Simulation summary

## RhH(PF₃)₄ on Si-terminated RhSi(011) in the MnP structure, indexed with b < a < c
rev-vdW-DF2 results
largest Rh-P bond length inside the adsorbate: 2.25 angstrom
largest F-P bond length inside the adsorbate: 1.58 angstrom
Rh–H bond distance in the adsorbate: 1.67 angstrom

## Rh(CH₃)(PF₃)₂ on the (211) surface of rhodium
rev-vdW-DF2 results
remark: some starts fell apart, so it may be short-lived
largest Rh-P bond length inside the adsorbate: 2.44 angstrom
largest F-P bond length inside the adsorbate: 1.70 angstrom